Crystal & Space group & System & Functional & Remark & Result \\
\hline
tin germanide SnGe$_9$ & Imm2, #44 & at 6 GPa & GFN1-xTB (tight binding) & - & electronic density of states near the Fermi level (within about 0.2 eV) 0.044 states/eV per atom \\
tin vanadium sulfide SnVS$_4$ & P-6m2, #187 & - & LDA & - & electronic density of states near the Fermi level (within about 0.2 eV) 0.630 states/eV per atom; maximum local spin moment 0.001 μ_B \\
ZrReS$_2$Se$_2$ & P-6m2, #187 & - & MS2 & - & electronic density of states near the Fermi level (within about 0.2 eV) 0.456 states/eV per atom \\
ReSeTe & P-6m2, #187 & - & PBE+D3(BJ) & - & total magnetic moment per atom 0.1 Bohr magnetons per atom \\
MoSbI & P-6m2, #187 & - & rev-vdW-DF2 & - & ρ 7.886 g/cm³; ⟨d$_{NN}$⟩ 2.792 angstrom; unit-cell parameter a 3.429 angstrom; unit-cell edge length c 14.25 angstrom; mean bond length between the Sb site and its 3 nearest neighbours 2.775 angstrom \\
Au$_9$Ag$_2$NiIn$_3$ intermetallic & P3m1, #156 & - & MACE-MPA-0 (machine-learned potential) & - & E$_{form}$ 0.0 eV per atom \\
ZrSi$_3$CGe$_3$ & Pmm2, #25 & - & LDA & - & electronic density of states near the Fermi level (within about 0.2 eV) 0.173 states/eV per atom \\
lead zinc selenide Pb$_2$ZnSe$_3$ & P3m1, #156 & - & MACE-MPA-0 (machine-learned potential) & - & volume per atom 33 Å³ per atom \\
wurtzite SiGe & P63mc & +4.5% biaxial strain in the (0001) plane, other dimensions held & GFN1-xTB (tight binding) & - & directional harmonic mean hole mass ⟨1/m$_h$*⟩⁻¹ 0.185 m0; strain energy 45.09 meV per atom; mean in-plane stress (negative in compression) 5.904 GPa \\
HfGeTi2O8 & P2 & +2.4% biaxial strain in the (001) plane & PBE & - & computed bandgap 2.6 eV \\
BiSbSe$_2$Te & - & atomically thin sheet, biaxial strain ε$_∥$ = +0.75% & PBEsol & - & ⟨d$_{NN}$⟩ 2.892 angstrom; out-of-plane distance between the outermost atoms 7.128 angstrom; smallest first-neighbour distance of antimony 2.808 angstrom; d$_{max}$ from Sb to its first coordination shell 3.135 angstrom \\
lead tin telluride Pb$_4$SnTe$_5$ & I4/mmm, #139 & - & PET-MAD-S 1.6 (machine-learned potential) & - & c$_{44}$ 9.86 GPa; Voigt-Reuss-Hill Poisson ratio ν$_{VRH}$ 0.277; polycrystalline longitudinal sound velocity 2.938 km/s; v$_t$ (polycrystal) 1.632 km/s; Debye temperature (elastic) 166.0 K \\
terbium lead chromium oxide TbPbCr$_3$O$_7$ & Cmm2, #35 & - & r2SCAN & 4f levels left out & computed band gap on the k-point mesh, which may exceed the true gap (0 if below 0.1 eV) 0.00 eV \\
Al$_2$SeS & - & atomically thin sheet & PBEsol & - & computed bandgap 2.0 eV \\
calcium strontium oxide CaSrO$_2$ & P4/mmm, #123 & - & PBEsol & doubtful: the cell is unstable against strain in DFT & c$_{11}$ 255.2 GPa; c$_{12}$ 96.16 GPa; c$_{13}$ -23.50 GPa; c$_{33}$ 128.0 GPa; c$_{44}$ -28.56 GPa \\
gallium aluminum oxide Ga$_3$AlO$_6$ & R3, #146 & -0.75% uniaxial deformation along [0001] & PBEsol & - & strain energy 0.575 meV per atom; longitudinal stress in uniaxial tension (+) or compression (−) -2.321 GPa \\